Simulation summary

We ran DFT-PBEsol on the B2 ZrRu(110) surface (film thickness 9.1 Å) and found that its theoretical band gap is 0.0 eV.

We ran DFT-PBE on a neutral aluminum vacancy defect in MoSi2-type OsAl<sub>2</sub> (biaxial ε<sub>∥</sub> = -1.6% on (001), 27 atoms/cell) and found that its mean outward relaxation of the nearest neighbours around the defect is -0.018 Å and its largest displacement of a host atom is 0.174 Å.

We ran DFT-PBE on arsenic replacing phosphorus in zincblende indium monophosphide [F-43m] (1 in every 16 substituted) and found that its substitution energy E<sub>sub</sub> is 0.1 eV.

When intermetallic Au<sub>2</sub>Tl<sub>3</sub>Ga [Fmm2] is calculated with PBE+D3(BJ) (remark: doubtful: it includes the strain energy of another functional's geometry), the mixing energy relative to AuTl<sub>2</sub> and AuGa<sub>2</sub> in the I4/mcm structure is 48.67 meV/atom.

We ran DFT-PBEsol on intermetallic Ag<sub>2</sub>NiSn [Pmn2<sub>1</sub>] (remark: without LO-TO splitting) and found that its highest-frequency Γ mode without LO–TO splitting is 192 cm-1.

When a (100)-oriented surface of ThCo<sub>2</sub>Si<sub>2</sub> (thorium cobalt silicide) [I4/mmm] (film thickness 8.0 Å) is calculated with MACE-MPA-0 (machine-learned potential), the specific surface energy is 1.7 J m-2.

We ran DFT-PBE on As substituting for Si in diamond cubic Si [Fd-3m] (1 in 32) and found that its substitution energy E<sub>sub</sub> is 0.5 eV.

We ran PW91 on a (010)-oriented surface of FeNiB (iron nickel boride) [Ima2] (film thickness 10.0 Å) (remark: doubtful: it includes the strain energy of another functional's geometry) and found that its specific surface energy is 2.7 J m-2.

We ran DFT-PBE on Hf<sub>2</sub>ZrTiO<sub>8</sub> (hafnium zirconium titanium oxide) [P-42m] and found that its highest zone-center phonon frequency of the computed cell is 716.8 cm-1.

When Hg2ZnSeTe2 [Imm2] is calculated with PET-MAD-S 1.6 (machine-learned potential), the lowest optical phonon frequency at Γ (imaginary shown as negative) is 19.76 cm-1.

When intermetallic Fe<sub>3</sub>Co [Pmma] is calculated with MEAM (force field), the atomic volume is 12 Å³ per atom.

We ran DFT-PBEsol on AlB2N3 [I-4m2] and found that its length of lattice vector a is 2.707 Å, its lattice parameter c is 11.92 Å, its density is 3.446 g/cm³, its average nearest-neighbor distance ⟨d<sub>NN</sub>⟩ is 1.645 Å and its minimum interatomic distance is 1.607 Å.